Calculated properties

Task: estimate the HSE result for a (100) film of Nb3W4Mo4 (about 14 Å thick (on the ordered crystal's own axes), with Co for the outermost W) (remark: doubtful).
Answer: total magnetic moment per atom 0.32 μB/atom

Task: estimate the DFT-LDA result for a (110) thin film of MoMn₂Al (approximately 8 Å thick).
Answer: total magnetic moment per atom 0.49 μB/atom

Task: estimate the DFT-LDA result for ZrCo₅NiSi₆ in Cmm2 (remark: doubtful: the smearing may have much effect on the result).
Answer: total magnetic moment per atom 0.00 μB/atom

Q: What does HSE give for a (111) slab of L12 VPd₃ (t_film = 4.4 Å)?
A: The total magnetic moment per atom is 0.55 μB/atom.